Simulation summary

* bare (111)-oriented copper surface, Br atom (bonded to 3 Cu of the surface; one of 2 alike) of reacted GeBr4 (split into Br2Ge (on Cu) and 2 × Br (on Cu)), coverage 1.14 per nm²: r2SCAN ΔSCF on r2SCAN+rVV10 geometries (remark: not checked against measurements; other products may be lower) core-level Br 3d5/2 binding-energy shift (relative to Br bonded to Ge in gaseous GeBr4, after adding the adsorbate-free surface's work function) -2.85 eV, initial-state part of the Br 3d5/2 shift (relative to Br bonded to Ge in gaseous GeBr4, after adding the adsorbate-free surface's work function) -0.20 eV, final-state (screening) part of the Br 3d5/2 shift (relative to Br bonded to Ge in gaseous GeBr4, after adding the adsorbate-free surface's work function) -2.65 eV